Calculations on dicarbonyl(methylcyclopentadienyl)(nitrosyl)molybdenum adsorbed on a full inhibitor layer of butanethiol (bound by BuSH → C4H9* + S* + ½ H2; 2.7 per nm²) on clean W(110) surface (10 Pa gas pressure, 1.48 nm² cell) with transition-state theory on r2SCAN+rVV10 (remark: not checked against measurements; with estimated vibrations) yield a log10 of the equilibrium fractional coverage by the intact molecule, ignoring reactions (250 °C) of -7.2.